First-principles data

r2SCAN+rVV10 run on clean m-HfO2(001), surface Hf atom (bonded to 5 O, and to N of the adsorbate; 0.8 Å below the adsorbate-free surface's top heavy atom) beside intact adsorbed NH3, adsorption density 0.95 nm⁻² (remark: the surface is metastable, as it has a lower form) finished: shortest bond length Hf-O = 1.99 Å, longest bond length Hf-O = 2.31 Å, bond length Hf-N (to the adsorbate) = 2.35 Å